With GGA-PBE, we obtain for orthorhombic Pt2GeSi(010) (#26) (12.1 Å thick) a surface energy of 1.6 J/m².

With MEAM (force field), we obtain for the (010) surface of CoFe (P21/m) (6.0 Å film) a surface energy of 2.3 J/m².